First-principles data

We ran DFT (r2SCAN) on the (001) surface of ZrCo4Ge6 (I-42m) (4.3 Å film) and found that its surface energy is 1.56 J/m^2.
We ran SevenNet-l3i5 (machine-learned potential) on the (001) facet of Mn5Ga6 (#71) (11.8 Å thick film) and found that its surface energy is 0.86 J/m^2.
When the (100) facet of Ti2Se (#12) (13.7 Å thick film) is calculated with r2SCAN+SOC (remark: doubtful: it includes the strain energy of another functional's geometry), the surface energy is 1.01 J/m^2.
We ran PET-OMat-S (machine-learned potential) on the (010) facet of Ni3Cu (#12) (3.7 Å thick film) and found that its surface energy is 2.27 J/m^2.
We ran DFT (r2SCAN) on the (110) facet of Zn2SnO4 (zinc orthostannate) (#65) (4.8 Å thick film) and found that its surface energy is 0.57 J/m^2.
We ran PET-OMat-S (machine-learned potential) on the (001) facet of Nb6Mo5Ge (#71) (13.5 Å thick film) and found that its surface energy is 2.68 J/m^2.
When the (101) facet of MgSc4Al5 (#123) (6.2 Å thick film) is calculated with SOGGA (remark: doubtful: it includes the strain energy of another functional's geometry), the surface energy is 1.57 J/m^2.
We ran r2SCAN+rVV10 on the (100) facet of Y3Pt2Ni (#11) (10.9 Å thick film) (remark: doubtful: it includes the strain energy of another functional's geometry) and found that its surface energy is 1.36 J/m^2.